Calculated properties

| Formula | Space group | Case | Functional | Result | experimental value |
|---|---|---|---|---|---|
| PbGe14Si | P3m1 | - | DFT (r2SCAN) | lattice constant a 4.042 Å; lattice constant c 26.75 Å; density 5.495 g/cm³; mean distance to the nearest neighbour 2.463 Å; shortest distance from Pb to its first shell of neighbours 2.621 Å; longest distance from Pb to its first shell of neighbours 2.732 Å | - |
| Sn6S5 | C2/m | +1.6% uniaxial strain along [001] | DFT (r2SCAN) | lattice constant a 7.000 Å; lattice constant b 12.79 Å; lattice constant c 6.691 Å; density 5.231 g/cm³; mean distance to the nearest neighbour 2.669 Å; shortest distance from S to its first shell of neighbours 2.641 Å | - |
| C6H12S2 | P-1, No. 2 | under 1 GPa | HSE06+D3 | lattice constant a 4.410 Å; lattice constant b 9.091 Å; lattice constant c 10.11 Å; density 1.324 g/cm³; mean distance to the nearest neighbour 1.169 Å; shortest distance from S to its first shell of neighbours 1.634 Å | - |
| RuFeP4 | P2/m, No. 10 | - | hybrid DFT (HSE06) | lattice constant a 4.989 Å; lattice constant b 2.782 Å; lattice constant c 5.754 Å; density 5.839 g/cm³; mean distance to the nearest neighbour 2.243 Å; β of the conventional cell 90.20 ° | - |
| ordered CdS0.6Se0.4 | Cm, No. 8 | - | DFT (r2SCAN) | lattice constant a 14.03 Å; lattice constant b 4.233 Å; lattice constant c 10.37 Å; density 5.061 g/cm³; mean distance to the nearest neighbour 2.569 Å; β of the conventional cell 119.6 ° | - |
| titanium(IV) selenide | R-3m, No. 166 | +2.4% isotropic strain within the (0001) plane | r2SCAN+D3(BJ) | lattice constant a 3.620 Å; lattice constant c 18.44 Å; density 4.899 g/cm³; mean distance to the nearest neighbour 2.566 Å; shortest distance from Se to its first shell of neighbours 2.566 Å; longest distance from Se to its first shell of neighbours 2.566 Å | unstrained TiSe2 (hexagonal, P-3m1): density = 5.26 g/cm³ |
| FePt5 | C2/m, No. 12 | -1% isotropic strain within the (100) plane | DFT-PBEsol | lattice constant a 12.13 Å; lattice constant b 2.708 Å; lattice constant c 5.423 Å; density 19.74 g/cm³; mean distance to the nearest neighbour 2.681 Å; shortest distance from Fe to its first shell of neighbours 2.684 Å | - |
| Ag2CdSiSe2Te2 | Fmm2, No. 42 | - | hybrid DFT (HSE06) | lattice constant a 8.484 Å; lattice constant b 8.743 Å; lattice constant c 12.40 Å; density 5.557 g/cm³; mean distance to the nearest neighbour 2.502 Å | - |
| niobium(IV) sulfide | R-3m, No. 166 | uniaxial strain ∥ [1-100]: +1.5% | r2SCAN+D3(BJ) | lattice constant a 3.405 Å; lattice constant c 18.09 Å; density 4.348 g/cm³; mean distance to the nearest neighbour 2.474 Å; shortest distance from S to its first shell of neighbours 2.474 Å; longest distance from S to its first shell of neighbours 2.481 Å | unstrained NbS2 (phase not stated): density = 4.4 g/cm³ |
| GaB2As2Sb | Imm2, No. 44 | +1% isotropic strain within the (100) plane | DFT (r2SCAN) | lattice constant a 3.609 Å; lattice constant b 11.31 Å; lattice constant c 5.313 Å; density 5.555 g/cm³; mean distance to the nearest neighbour 2.194 Å; shortest distance from B to its first shell of neighbours 2.100 Å | - |
| HfGe3O8 | P2, No. 3 | - | hybrid DFT (HSE06) | lattice constant a 4.509 Å; lattice constant b 5.357 Å; lattice constant c 4.880 Å; density 7.394 g/cm³; mean distance to the nearest neighbour 1.868 Å | - |
| Mg2CoSn | P63/mmc, No. 194 | -0.5% isotropic strain within the (0001) plane | DFT (r2SCAN) | lattice constant a 4.368 Å; lattice constant c 8.666 Å; density 5.247 g/cm³; mean distance to the nearest neighbour 2.677 Å; shortest distance from Mg to its first shell of neighbours 2.832 Å; longest distance from Mg to its first shell of neighbours 3.002 Å | - |
| chalcopyrite ZnSnP2 | I-42d | - | hybrid DFT (HSE06) | lattice constant a 5.666 Å; lattice constant c 11.34 Å; density 4.490 g/cm³; mean distance to the nearest neighbour 2.427 Å; shortest distance from P to its first shell of neighbours 2.398 Å; longest distance from P to its first shell of neighbours 2.512 Å | a = 5.65, c = 11.3 Å (chalcopyrite, 298 K), density = 4.52 g/cm³ (chalcopyrite, 298 K, X-ray) |
| NbSnPtTe6 | R3, No. 146 | +2% isotropic strain within the (0001) plane | r2SCAN+rVV10 | lattice constant a 7.342 Å; lattice constant c 17.16 Å; density 7.288 g/cm³; mean distance to the nearest neighbour 2.756 Å; shortest distance from Nb to its first shell of neighbours 2.769 Å; longest distance from Nb to its first shell of neighbours 2.822 Å | - |
| Zr2Ta3NbN2 | P4mm | - | DFT (r2SCAN) | lattice constant a 3.322 Å; lattice constant c 11.15 Å; density 11.41 g/cm³; mean distance to the nearest neighbour 2.304 Å; shortest distance from Nb to its first shell of neighbours 2.805 Å; longest distance from Nb to its first shell of neighbours 2.868 Å | - |
| CaLaAuZn | F-43m, No. 216 | - | DFT-PBEsol | lattice constant a 7.306 Å; density 7.517 g/cm³; mean distance to the nearest neighbour 3.164 Å | - |